r²SCAN predicts that interstitial Ru in amorphous Ta2O5 (charge 0, mean over cells) (remark: a learned potential made the glass) has an atoms-in-molecules charge of Ru at the migration TS of 0.56 e, a total magnetic moment at the transition state of migration of 0 μB, a nearest-neighbor distance of Ru at the transition state of migration of 1.98 Å and an E_strain of the glass (transition state of migration) of 2.47 eV. r²SCAN predicts that the H interstitial neighboring the N interstitial in baddeleyite-type HfO2 (charge 0, C1 symmetry, local vibrational mode: the 3rd highest of 4, a bend or wag of H across its bond to N) has a KE(defect H)/KE(mode) of 0.93 and a KE(defect N)/KE(mode) of 0.05.